Crystal, Symmetry, System, Functional, Remark, Electron effective mass [mₑ], expt.
KNaPH, P3m1, "+3% uniaxial strain along [11-20], other dimensions held", HSEsol, -, 0.27, -
RbKZnSe, F-43m, -, GGA-PBEsol, doubtful, 0.45, -
Ca3NbN3, Cmcm, -, TASK, -, 0.41, -
SiC, P3m1, +2% uniaxial strain along [1-100], PBEsol+D3(BJ), -, 0.35, "unstrained SiC (alpha, wurtzite, P63mc): electron mass = 0.6 m_e (300 K)"
CdAl2O4, Imma, +1.5% biaxial strain in the (001) plane, GGA-PBEsol, -, 0.29, -
HfTiPt2S8, P2/m, -, rMS-RPBEl, doubtful, 0.51, -
C8H6Se2, P21/c, at 3 GPa, r²SCAN+D3(BJ), doubtful: two programs disagree under rVV10, 1.66, -
O1-NiO2, P-3m1, -, rev-vdW-DF2, doubtful: it relaxed to a cell whose proportions differ from the given one's by over 8%, 0.75, -
GaO, Imm2, -, r²SCAN-L, -, 0.25, -
GaAlSe3, Cmc21, +2.4% biaxial strain in the (010) plane, r²SCAN+D3(BJ), doubtful, 0.16, -
C6HCl2N3O6, C2, -, r²SCAN+rVV10, doubtful, 6.50, -
Al7P4Sb3, R3, "-3% biaxial strain in the (11-20) plane, other dimensions held", r2SCAN meta-GGA, -, 0.31, -
ReO3-type WO3, -, at 20 GPa, GGA-PBEsol, doubtful, 0.23, "WO3 (P21/c) at ambient pressure: electron mass = 0.9 m_e (298 K, approximate value)"
Ba2BiTaO6, R-3, +1.2% shear strain between [1-100] and [0001], DFT-LDA, doubtful, 0.47, -
C4H3FeO4P, Cc, -, rVV10, doubtful, 3.20, -
Ge2TeS3, C2, -0.5% uniaxial strain along [010], GGA-PBEsol, -, 0.52, -